Simulation summary

r2SCAN+U run on VCr2Na3O6 (C2/m, monoclinic) finished: effective density of valence states at 300 K = 1e+20 per cm³, distance to the next valence band of its spin = 0.16 eV, distance to the valence top of the other spin = 0.78 eV
r2SCAN+U run on MnLiNaCl6 (P312, trigonal) finished: effective density of valence states at 300 K = 6.1e+20 per cm³, distance to the next valence band of its spin = 0.02 eV, distance to the valence top of the other spin = 0.06 eV
DFT (r2SCAN) run on PuCuF6 (P-1, triclinic) finished: effective density of valence states at 300 K = 1.2e+20 per cm³, distance to the next valence band of its spin = 0.52 eV, distance to the valence top of the other spin = 1.06 eV
DFT (r2SCAN) run on Cm4Zr3TiO14 (R-3m, rhombohedral) finished: effective density of valence states at 300 K = 8.7e+19 per cm³, distance to the next valence band of its spin = 0.11 eV, distance to the valence top of the other spin = 0.10 eV
r2SCAN+U run on Ni3Na3IO8 (R-3m, rhombohedral) finished: effective density of valence states at 300 K = 1.2e+21 per cm³, distance to the next valence band of its spin = 0.00 eV, distance to the valence top of the other spin = 0.46 eV
r2SCAN+U run on CrAlF6 (R-3, rhombohedral) finished: effective density of valence states at 300 K = 5.2e+20 per cm³, distance to the next valence band of its spin = 0.07 eV, distance to the valence top of the other spin = 2.08 eV
DFT (r2SCAN) run on Cr2CuBaO8 (P-1, triclinic) finished: effective density of valence states at 300 K = 2e+20 per cm³, distance to the next valence band of its spin = 0.86 eV, distance to the valence top of the other spin = 0.41 eV
DFT (r2SCAN) run on PuSr2Cs2O6 (C2/m, monoclinic) finished: effective density of valence states at 300 K = 9.3e+20 per cm³, distance to the next valence band of its spin = 0.76 eV, distance to the valence top of the other spin = 1.35 eV
DFT (r2SCAN) run on GdLiP2S6 (P-1, triclinic) finished: effective density of valence states at 300 K = 6.4e+19 per cm³, distance to the next valence band of its spin = 0.19 eV, distance to the valence top of the other spin = 0.04 eV
r2SCAN+U run on U6O11 (Cm, monoclinic) finished: effective density of valence states at 300 K = 9.9e+20 per cm³, distance to the next valence band of its spin = 0.33 eV
r2SCAN+U run on Na3VS3O12 (P-1, triclinic) finished: effective density of valence states at 300 K = 7e+20 per cm³, distance to the next valence band of its spin = 0.11 eV, distance to the valence top of the other spin = 1.48 eV
r2SCAN+U run on MoZnF5 (P2_1/c, monoclinic) finished: effective density of valence states at 300 K = 8.3e+20 per cm³, distance to the next valence band of its spin = 0.00 eV, distance to the valence top of the other spin = 2.35 eV